First-principles data

Within r2SCAN+rVV10, cubic Zn3BeTe4 (zinc beryllium telluride) (space group P-43m) is found to have a net magnetization of 0.00 μ_B/atom. triclinic Li3(CO3)(OH) (space group P-1) was studied in HSE06+D3, where its net magnetization equals 0.00 μ_B/atom. Within r2SCAN+rVV10, ScTiSb (space group I4/mmm) is found to have a net magnetization of 0.00 μ_B/atom. monoclinic CuAlSi2TeSe5 (space group P2) was studied in r2SCAN+rVV10, where its net magnetization equals 0.00 μ_B/atom. Within PBEsol, MnCo (space group P4/mmm) is found to have a net magnetization of 0.00 μ_B/atom. Within r2SCAN, tetragonal Y2Pd2O5 (yttrium palladium oxide) (space group P42/m) is found to have a net magnetization of 0.00 μ_B/atom. triclinic Li3Zn2Al7Sb4Te8 (space group P1) was studied in r2SCAN+rVV10, where its net magnetization equals 0.00 μ_B/atom. monoclinic SbP8 (space group C2/m) was studied in r2SCAN+rVV10, where its net magnetization equals 0.00 μ_B/atom.